Computed values

theta-aluminum oxide, substitutional silicon impurity at the aluminum site neighboring a substitutional silicon impurity at the aluminum site; HSE06 hybrid DFT (remark: shallow levels aren't counted); highest stable charge: 2 e; lowest stable charge: -2 e
RbSm(CO3)2 in C2/c, (11-1) surface, ending in SmCO3 over O, from the bulk band edges; r2SCAN meta-GGA (remark: 4f levels left out); electron affinity: 1.19 eV